{"compound": "GeSc2Se", "space_group": "#15", "method": "SevenNet-l3i5 (machine-learned potential)", "relative energy E_rel (reference: Pmmn ordering) [meV per atom]": -15.88}
{"compound": "MnNb4Ru", "space_group": "#51", "method": "r2SCAN-L", "remark": "doubtful: it includes the strain energy of another functional's geometry", "relative energy E_rel (reference: Pmmn ordering) [meV per atom]": 4.714}
{"compound": "Pt2GeSn", "space_group": "Amm2", "method": "r2SCAN+SOC", "remark": "doubtful: it includes the strain energy of another functional's geometry", "relative energy E_rel (reference: Pmmn ordering) [meV per atom]": 33.25}
{"compound": "Mg2SSe", "space_group": "#69", "method": "r2SCAN meta-GGA", "relative energy E_rel (reference: Pmmn ordering) [meV per atom]": 0.127}